First-principles data

| compound | case | functional | remark | result |
|---|---|---|---|---|
| a-SiO2 surface, OH coverage 4.1 nm⁻² | reaction O-SiH2(NHtBu)* + H2O → O-SiH2(OH)* + tBuNH2 (co-reactant's ligand exchange; following O-H* + SiH2(NHtBu)2 → O-SiH2(NHtBu)* + tBuNH2; the grafted Si is bonded to one O of the surface), in-plane supercell area 1.45 nm² | RPBE//r2SCAN+rVV10 | not checked against measurements; one patch of a glass that a learned potential made; the by-product is still bonded | reaction energy (from the separated reactants to the adsorbed products, before desorption) 0.32 eV; desorption energy of the gaseous product -0.91 eV |
| bare Ir(111) | reaction Ru(tmm)(CO)3 → Ru(tmm)(CO)2* + CO* (Ru(tmm)(CO)3 = tricarbonyl(trimethylenemethane)ruthenium), 1.02 nm² cell | optB88-vdW//r2SCAN+rVV10 | not checked against measurements | reaction energy (from the separated reactants to the adsorbed products, with the surface annealed) -3.59 eV |
| Si3N4 in non-crystalline form | reaction Si-N + NH3 → Si-NH2 + H-N of one molecule with one Si-N bond, attack at the Si of one SiN4 unit, 1.74 Å bond taken as typical, leaving N shared by 3 Si at 118° and 124° to this bond | rev-vdW-DF2 on r2SCAN+rVV10 geometries | the same calculation in r2SCAN+rVV10 missed its lab check on reaction energies; a learned potential made the glass; other bonds change too; the attacked bond doesn't fully break | reaction energy (from the free gas and the empty glass, negative if favourable) 2.57 eV |
| Ru(0001) + 1.0 F nm⁻² (terrace) | etch step *RuOF2 + *F → RuOF3(g) (the Ru is an adatom, and takes F from the terrace), 1.01 nm² slab cell | r2SCAN+rVV10 | not checked against measurements; the open-shell product is less sure | reaction energy (to the separated products) 5.23 eV; desorption energy of the gaseous product 4.69 eV; desorption energy of the gaseous product (from its lowest adsorbed form found) 5.07 eV |
| reaction Al(iPr-amd)I2* → AlI2* + iPr-amd* on Al-terminated θ-CuAl2(001) | iPr-amd: N,N'-diisopropylacetamidinate | optB88-vdW//rev-vdW-DF2 | this method puts whole depositions too far uphill | reaction energy (each species adsorbed separately) -0.50 eV |
| amorphous SiOCN with 11% H (modelled as Si40O40N18C10H14) | reaction Si-C + H2O → Si-OH + H-C of one molecule with one Si-C bond, at one 1.86 Å bond picked as typical, with the attacked Si bonded to 2 O, 1 N and 1 C, and the leaving C to 2 H and 2 Si at angles of 109°, 110° and 112° to the bond | r2SCAN on r2SCAN+rVV10 geometries | the same calculation in r2SCAN+rVV10 missed its lab check on reaction energies; the glass is a bond-switching model | reaction energy (from the free gas and the empty glass, negative if favourable) -0.07 eV |
| surface reaction NH3_ads + Br_ads → NH2_ads + HBr_ads on Al-terminated Al3Ta(110) | - | r2SCAN+rVV10//rev-vdW-DF2 | not checked against measurements | reaction energy (each species adsorbed separately) 1.17 eV |
| the reaction CH3CHCH2* → CH3CHCH* + H* on Co(0001) | - | r2SCAN+rVV10//rev-vdW-DF2 | not checked against measurements | reaction energy (each species adsorbed separately) 0.09 eV |
| bare W(110) | reaction [C5H7O2]* + HfCpCl3 → Cl* + [C5H7O2]Hf(C5H5)Cl2* (HfCpCl3 = trichloro(cyclopentadienyl)hafnium) at a full inhibitor layer of acetylacetone (enol) (bound by Hacac → C5H7O2* + ½ H2; 2.7 per nm²), 1.48 nm² cell | optB88-vdW//r2SCAN+rVV10 | not checked against measurements | reaction energy (from the separated reactants to the adsorbed products) 0.06 eV |
| amorphous Si2N2O | reaction Si-O + NH3 → Si-NH2 + H-O of one molecule with one Si-O bond, lowest found in a search over such bonds | PBE0-D3(BJ) on r2SCAN+rVV10 geometries | the same calculation in r2SCAN+rVV10 missed its lab check on reaction energies; a learned potential made the glass; the attacked bond doesn't fully break | reaction energy (from the free gas and the empty glass, negative if favourable) -0.40 eV |
| F/Si(111) | reaction H(g) + F* → HF(g) (abstraction by a radical) at a surface Si atom, in-plane supercell area 1.15 nm² | rev-vdW-DF2//r2SCAN+rVV10 | not checked against measurements | reaction energy (from the separated reactants to the separated products) -0.39 eV |
| clean Si(001)-2×1, with one Sn atom in the nearest like top site that isn't bonded to the site | reaction AsH3(g) → AsH2* + H* (dissociative adsorption) at the two atoms of one dimer (bare Si and bare Si), 2.36 nm² cell | HSE06-D3(BJ)//r2SCAN+rVV10 | not checked against measurements | reaction energy (from the separated reactants to the product) -2.55 eV |
| clean GaAs(001)-c(4×4)β | reaction Zn(CH3)2(g) → ZnCH3* + CH3* (dissociative adsorption) at the two atoms of one dimer (bare As and bare As), the dimer is the middle one of its block, 1.28 nm² cell | rev-vdW-DF2//r2SCAN+rVV10 | not checked against measurements; other bonds change too | reaction energy (from the separated reactants to the product) -0.81 eV |
| Al(N(CH3)2)2* + NiCl2* → Al(N(CH3)2)2Cl* + NiCl* on the Al/Ni-terminated NiAl(110) surface | - | optB88-vdW//rev-vdW-DF2 | this method puts whole depositions too far uphill | reaction energy (each species adsorbed separately) -0.71 eV |
| MoNCl3* → MoNCl2* + Cl* on the Mo/N-terminated β-Mo2N(001) surface | - | RPBE//rev-vdW-DF2 | this method puts whole depositions too far uphill | reaction energy (each species adsorbed separately) 0.12 eV |
| *NbI5 + *SiH3 → *NbI4 + *SiH3I on Si-terminated NbSi2(10-12) | - | optB88-vdW//rev-vdW-DF2 | this method puts whole depositions too far uphill; the surface itself rearranges | reaction energy (each species adsorbed separately) -0.02 eV |
| the reaction CCHCHCHCCHO* + O* → CCCHCHCCHO* + OH* on Mo(111) | - | rev-vdW-DF2 | not checked against measurements | reaction energy (each species adsorbed separately) -0.08 eV |
| the reaction SiCl(CH3)3* → Si(CH3)3* + Cl* on Ni(111) | - | optB88-vdW//rev-vdW-DF2 | not checked against measurements | reaction energy (each species adsorbed separately) -0.62 eV |
| surface reaction Al(N(CH3)2)I2(ads) → Al(N(CH3)2)I(ads) + I(ads) on Al3Sc(111) with Al/Sc termination | - | RPBE//rev-vdW-DF2 | this method puts whole depositions too far uphill | reaction energy (each species adsorbed separately) -0.25 eV |
| hydroxylated monoclinic ZrO2 (-111) surface with a bridging OH density of 4.5 nm⁻² | reaction Ru(EtCp)2 → Ru(EtCp)* + EtCp* (Ru(EtCp)2 = bis(ethylcyclopentadienyl)ruthenium), in-plane cell area 1.33 nm² | optB88-vdW//r2SCAN+rVV10 | not checked against measurements | reaction energy (from the separated reactants to the adsorbed products) 0.74 eV |
| reaction Rh(Cp)* → Rh* + (Cp)* on Rh(111) | - | r2SCAN+rVV10//rev-vdW-DF2 | this method puts whole depositions too far uphill; the slab's lower magnetic state isn't used | reaction energy (each species adsorbed separately) 0.01 eV |
| splitting of CH3C(C)NC(CH3)NC(CH2)CH2* into co-products CH3C(N)NC(CH2)CH2* and CH3CC* on the (111) face of copper | - | rev-vdW-DF2 | not checked against measurements | reaction energy (each species adsorbed separately) 0.26 eV |
| SiClF2* decomposition to SiClF* + F* on the Si termination of C49-TiSi2(021) in the a < c < b cell setting | - | r2SCAN+rVV10//rev-vdW-DF2 | not checked against measurements | reaction energy (each species adsorbed separately) -0.01 eV |
| conversion of Al(CH3CH(CH2)CH3)F(ad) to AlF(ad) + CH3CH(CH2)CH3(ad) on the mixed Al/Rh termination of RhAl(110) | - | r2SCAN+rVV10//rev-vdW-DF2 | this method puts whole depositions too far uphill | reaction energy (each species adsorbed separately) 0.09 eV |
| SiH2CH3(ads) → SiHCH3(ads) + H(ads) on Ni-terminated δ-Ni2Si(100) (axes b < a < c) | - | rev-vdW-DF2 | not checked against measurements | reaction energy (each species adsorbed separately) 0.37 eV |
| adsorbate-free Ge(100) with p(2×2) dimer buckling | reaction B2H6 → B2H5* + H*, in-plane cell area 1.28 nm² | r2SCAN+rVV10 | not checked against measurements; other bonds change too | reaction energy (from the separated reactants to the adsorbed products) -1.29 eV |
| Pt(111) + 8.4 F nm⁻² (terrace) | etch step *PtF5 + *F → PtF6(g) (the Pt is an adatom, and takes F from the terrace), 1.07 nm² slab cell | rev-vdW-DF2//r2SCAN+rVV10 | not checked against measurements; its electronic state is in doubt; the initial surface has a lower form | reaction energy (to the adsorbed products, before desorption) -0.10 eV; reaction energy (to the adsorbed product in its lowest form found) -0.48 eV |
| Ta(110) + 3.3 Cl nm⁻² (terrace) | etch step *TaCl + *Cl → TaCl2(g) (the Ta is an adatom, and takes Cl from the terrace), 1.23 nm² slab cell | rev-vdW-DF2//r2SCAN+rVV10 | not checked against measurements; the open-shell product is less sure | reaction energy (to the separated products) 5.53 eV; desorption energy of the gaseous product 5.68 eV |
| surface reaction SiH2Cl_ads → SiH2_ads + Cl_ads on NiSi(010) terminated by both Ni and Si atoms (axis convention b < a < c) | - | r2SCAN+rVV10//rev-vdW-DF2 | not checked against measurements | reaction energy (each species adsorbed separately) -0.92 eV |
| CH3CHCH2* → CH3CCH2* + H* on N/Ti-terminated TiN(100) | - | rev-vdW-DF2 | not checked against measurements | reaction energy (each species adsorbed separately) 1.06 eV |
| amorphous HfO2 with 6.7×10¹⁴ OH/cm² | reaction [C5H7O2]* + Hf(MeCp)2Me(OMe) → Me* + [C5H7O2]Hf(MeCp)2(OMe)* (Hf(MeCp)2Me(OMe) = methoxo(methyl)bis(methylcyclopentadienyl)hafnium) at a full inhibitor layer of acetylacetone (enol) (bound by Hacac + OH* → C5H7O2* + H2O; 3.3 per nm²), in-plane cell area 1.19 nm² | ωB97M-V//r2SCAN+rVV10 | not checked against measurements; a product has no bond to the surface, and might desorb; one patch of a glass that a learned potential made | reaction energy (from the separated reactants to the adsorbed products) -0.14 eV |
| BPSG oxide with atomic ratios B/Si = 3/14 and P/Si = 2/14 (simulation cell Si28B6P4O75) | reaction P-O + HF → P-F + H-O of one molecule with one P-O bond, site-averaged over 3 representative bonds | r2SCAN+rVV10 | this method missed its lab check on reaction energies; the glass is a bond-switching model | reaction energy (from the free gas and the empty glass, negative if favourable) -0.12 eV |